DFT results

At the HSE level, orthorhombic Mg$_3$HgTeSe$_3$ [Ima2, No. 46] shows a calculated bandgap energy of 1.87 eV.

According to PET-OMat-S (machine-learned potential), monoclinic Cd$_2$Si$_2$PAs$_3$ [Cm, No. 8] (P1 order with 50% unlike pairs) has a heat of formation of -0.05 eV/atom.

At the r2SCAN+D3(BJ)-ATM level, tetragonal Ta$_8$Pt [I4/mmm, No. 139] shows a calculated bandgap energy of 0.00 eV.

At the GGA-PBEsol level, tetragonal TiFe$_3$Al$_2$ [P4/mmm, No. 123] (-2.4% biaxial strain in the (001) plane) shows a density of states within about 0.2 eV of the Fermi energy of 0.959 states/eV per atom, a spin polarization near E$_F$ of -50.19 %, a largest on-site spin moment of 0.933 μB, a magnetocrystalline anisotropy energy (positive for an easy axis) of 0.002 meV atom⁻¹, a magnetocrystalline anisotropy energy per unit volume (positive values favor an easy axis) of 0.024 MJ/m³ and a m$_L$ (most magnetic element) of 0.026 μB.

According to MACE-MPA-0 (machine-learned potential), monoclinic Co$_2$Ni$_3$ [C2/m, No. 12] has a heat of formation of -0.01 eV/atom.

According to optB88-vdW, trigonal Hf$_2$Ta$_2$SSe$_7$ [P3m1, No. 156] has a density of states within about 0.4 eV of the Fermi energy of 0.368 states/eV per atom.

According to PET-OMat-S (machine-learned potential), orthorhombic Y$_4$AsSb$_2$Se [Imma, No. 74] (Imma order with 46% unlike pairs) has an atomic volume of 27.1 Å³ per atom.

At the GGA-PBEsol level, SrCdTi2N4 [P4mm] shows a heat of formation of -1.10 eV/atom.